Computed values

derived from the RPA on formation and cohesion (on r2SCAN's orbitals) run on La3Sc2AlO9 [P-1, triclinic] finished: ΔEf per O atom (RPA) = -6.21 eV
derived from the RPA on formation and cohesion (on r2SCAN's orbitals) run on YAlO3 [Pnma, orthorhombic] finished: ΔEf per O atom (RPA) = -6.19 eV
derived from the RPA on formation and cohesion (on r2SCAN's orbitals) run on BaMg2O3 [Immm] finished: ΔEf per O atom (RPA) = -5.87 eV